Simulation summary

Crystal; Method; Direct-transition absorption onset at α = 1 × 10⁴ cm⁻¹ [eV]; Calculated onset energy in excess of the band gap Eg [eV]; Direct-transition absorption onset at α = 10 × 10⁴ cm⁻¹ [eV]; Direct contribution to the absorption coefficient at 589 nm [per μm]; Ideal solar conversion efficiency of a 0.5 micron thick PV cell without phonon-assisted absorption [%]
wurtzite-derived Mg2PN3; r2SCAN shifted to the HSE06 gap; 5.93; 0.87; 6.37; 0.00; 0.0